crystal & symmetry & case & functional & result \\
\hline
BaPt₂GeBi (010) & P2₁/m & 4.7 Å thin film & r²SCAN & mean nearest-neighbor separation 2.632 Å; separation of the film's two opposite outermost atomic planes 3.106 Å; minimum distance between any two atoms 2.479 Å \\
Ca₂AgGaN (001) & P2₁/m & 22.1 Å thin film & r²SCAN & mean nearest-neighbor separation 2.330 Å; separation of the film's two opposite outermost atomic planes 19.77 Å; minimum distance between any two atoms 1.922 Å \\
CdS (112̄0) & R3m & 8.2 Å thin film & HSE & mean nearest-neighbor separation 2.479 Å; separation of the film's two opposite outermost atomic planes 6.566 Å; minimum distance between any two atoms 2.449 Å \\
Ba₂O (100) & P4/nmm & 12.6 Å thin film & r²SCAN & mean nearest-neighbor separation 2.478 Å; separation of the film's two opposite outermost atomic planes 10.40 Å; minimum distance between any two atoms 2.371 Å \\
Bi2Te3-type In2Te3 & R-3m & sheet, 2 layers & r²SCAN+D3(BJ) & mean nearest-neighbor separation 2.925 Å; vertical height h between the lowest and highest atoms 16.66 Å; mean spacing of neighbouring layers 9.746 Å \\
TlCu₃S₂ (100) & C2/m & 13.3 Å thin film & r²SCAN & mean nearest-neighbor separation 2.427 Å; separation of the film's two opposite outermost atomic planes 11.80 Å; minimum distance between any two atoms 2.190 Å \\
Zr₂NbSe₆ & C2/m & nanosheet, 2L & r²SCAN+D3(BJ) & mean nearest-neighbor separation 2.642 Å; vertical height h between the lowest and highest atoms 9.586 Å; mean spacing of neighbouring layers 6.355 Å \\
Zr₄AuIn₃ (110) & P4/mmm & 6.6 Å thin film & r²SCAN & mean nearest-neighbor separation 3.038 Å; separation of the film's two opposite outermost atomic planes 4.717 Å; minimum distance between any two atoms 2.901 Å \\